DFT results

Q: What does r2SCAN give for the (111̄) surface of Bi₅Fe₂O₁₂ (C2/m)?
A: The surface energy σ is 0.3 J/m2.

Q: What does r2SCAN give for the (100) surface of Cs₂MnTe₂ (Ibam)?
A: The surface energy σ is 0.2 J/m2.

Q: What does r2SCAN give for the (221) surface of Cu₂MgGeSeS₃ (Cm)?
A: The surface energy σ is 0.6 J/m2.

Task: estimate the r2SCAN+rVV10 result for the (121) surface of BeCdGe₂P₄ (I4̄).
Answer: surface energy σ 1.0 J/m2

Task: estimate the r2SCAN result for the (10-10) surface of BaSi4O9 (P321).
Answer: surface energy σ 3.0 J/m2

Q: What does r2SCAN give for the (410) surface of Zr₂Pd₃P₃ (Pnma)?
A: The surface energy σ is 1.2 J/m2.

Task: estimate the r2SCAN result for the (110) surface of VW2B4 (Immm).
Answer: surface energy σ 2.4 J/m2

Q: What does r2SCAN give for the (0001) surface of KMn4Se8 (R-3m)?
A: The surface energy σ is 0.1 J/m2.

Task: estimate the r2SCAN result for the (112) surface of TaMo3 (Immm).
Answer: surface energy σ 3.0 J/m2

Q: What does r2SCAN give for the (121) surface of NaLiMgCl₄ (Imma)?
A: The surface energy σ is 0.2 J/m2.

Task: estimate the r2SCAN result for the (0001) surface of CaNi2Al (P63/mmc) (no spin).
Answer: surface energy σ 1.1 J/m2

Task: estimate the r2SCAN+rVV10 result for the (100) surface of V₅Ru₂Os (I4/mmm).
Answer: surface energy σ 3.4 J/m2

Task: estimate the r2SCAN result for the (010) surface of Dy6IrSe5 (C2/m).
Answer: surface energy σ 0.8 J/m2

Task: estimate the r2SCAN result for the (311) surface of Na6CdCl8 (Fm-3m).
Answer: surface energy σ 0.4 J/m2

Task: estimate the r2SCAN result for the (100) surface of Sc2CoAl8 (P4/mmm) (no spin).
Answer: surface energy σ 1.6 J/m2

Task: estimate the r2SCAN result for the (110) surface of double perovskite Ba₂ScNbO₆.
Answer: surface energy σ 1.3 J/m2